DFT results

crystal; space group; system; functional; remark; result
intermetallic Nb14MoIn; P4/mmm; -; r²SCAN; -; "lattice constant a 6.611 Å; lattice constant c 6.612 Å"
intermetallic Hf3TaFe4; P4/mmm; neutral Hf monovacancy (site 2 of 2), 32-atom cell, μi = μi(pure element); TM; doubtful: it includes the strain energy of another functional's geometry; formation energy 4.72 eV
Hf3PtS4Se4; Cm; neutral Se monovacancy (site 3 of 4), periodic cell with 24 atoms; HSE06+D3(BJ); -; "theoretical widest gap near the Fermi level 0.243 eV; theoretical gap between filled and empty levels 0.243 eV"
TiAlBrCl5; P1; -; PBEsol; doubtful: the cells may differ in a second way, such as a distortion that only some of them made, so their differences needn't come from the stated change; energy of mixing from TiAlBr6 and TiAlCl6 in the R-3 structure 6.119 meV/atom